Simulation summary

## the gas-phase reaction Al(CH3)3 + Si(NH2)4 → Al(CH3)2(NH2) + Si(CH3)(NH2)3, second reactant: a molecular model of an amino group; surface modeled: silicon nitride
PBE0-D3(BJ)//ωB97X-D3(BJ) results
remark: not checked against measurements
reaction enthalpy at 298 K: -29.5 kJ/mol

## the gas-phase silylation Cu(iPr-amd) + SiH4 → Cu(SiH3) + HiPr-amd, HiPr-amd: N,N'-diisopropylacetamidine, iPr-amd: N,N'-diisopropylacetamidinate
PBE0-D3(BJ)//ωB97X-D3(BJ) results
remark: not checked against measurements
reaction enthalpy at 298 K: -17.6 kJ/mol